With DFT (PBEsol), we obtain for a neutral tellurium-site vacancy (VTe) (site 1 of 2) in Ge2PSc6Te3 [C2/m] (36-atom cell) a density of states within about 0.4 eV of the Fermi level of 0.373 states/eV per atom.